crystal; symmetry; theory; result
triclinic PtCoRuV; P-1; DFT-PBEsol; V/N 12.7 A^3/atom
cubic NbHf; Fd-3m; r2SCAN+rVV10; V/N 19.6 A^3/atom
orthorhombic Ti3TaSi2Ge2; Pmmm; MACE-MPA-0 (machine-learned potential); "Voigt–Reuss–Hill shear modulus 49.41 GPa; VRH Young's modulus 132.6 GPa; isotropic Poisson ratio (VRH) 0.342; longitudinal acoustic velocity (polycrystalline average) 5.454 km/s; speed of sound (shear waves, polycrystal) 2.671 km/s; θD^el 356.2 K"
orthorhombic TiZrHf2N4; Pmm2; mBEEF; average DOS within approximately ±0.2 eV of the Fermi level 0.343 states/eV per atom